Simulation summary

- VNi₁₂Sb₃ (P4/mmm): r2SCAN meta-GGA plasma energy ħω_p 2.87 eV, RMS Fermi velocity 2.25 ×10⁵ m/s, ρ·λ 15.0 ×10⁻¹⁶ Ω m², lowest free-carrier plasma energy 2.33 eV, highest plasma frequency ω_p in any direction 3.10 eV, ρλ product along the best axis 13.2 ×10⁻¹⁶ Ω m²
- Co₃Ga₇ (Im3̄m): r2SCAN meta-GGA density of electronic states at ε_F 0.43 per eV per atom
- SrAgTe₂Se₄ (I4̄2m): r2SCAN+rVV10 orbital-resolved DOS at E_F for Ag 4d (eV⁻¹ per Ag atom) 0.058, orbital-resolved DOS at E_F for Sr 4d (eV⁻¹ per Sr atom) 0.024, orbital-resolved DOS at E_F for Te 5s (eV⁻¹ per Te atom) 0.016, orbital-resolved DOS at E_F for Te 5p (eV⁻¹ per Te atom) 0.60, orbital-resolved DOS at E_F for Se 4p (eV⁻¹ per Se atom) 0.21
- Mg₂Ni₂Ga₃ (C2/m): r2SCAN meta-GGA Ni–Ga nearest-neighbor distance 2.37 angstrom, Mg–Ni nearest-neighbor distance 2.59 angstrom
- SrNiIn (Pnma): r2SCAN meta-GGA hyperbolic bandwidth 0.00 eV, absorptive part ε_2 of the interband dielectric function averaged from 800 to 2500 nm 33
- Cu2Sb-type MnAlGe (P4/nmm): r2SCAN meta-GGA interband part of Im ε(ω) at a photon energy of 0.5 eV 21, interband part of Im ε(ω) at a photon energy of 0.75 eV 23, interband part of Im ε(ω) at a photon energy of 1 eV 18, interband part of Im ε(ω) at a photon energy of 1.25 eV 21, interband part of Im ε(ω) at a photon energy of 1.5 eV 22, interband part of Im ε(ω) at a photon energy of 2 eV 16
- Sc₂HfNb₃N₆ (C2/m): r2SCAN meta-GGA V_zz(Sc) -0.74 ×10²¹ V/m², EFG asymmetry parameter η at the Sc site 0.37, magnitude of the Sc quadrupole coupling constant 3.95 MHz, highest Sc NQR frequency 0.834 MHz, V_zz(Hf) 5.80 ×10²¹ V/m², EFG asymmetry parameter η at the Hf site 0.42
- Ta₂WGa₂ (P4/mbm): r2SCAN meta-GGA average atomic basin volume of tantalum from Bader analysis 15.0 Å3, average atomic basin volume of tungsten from Bader analysis 19.3 Å3, average atomic basin volume of gallium from Bader analysis 15.1 Å3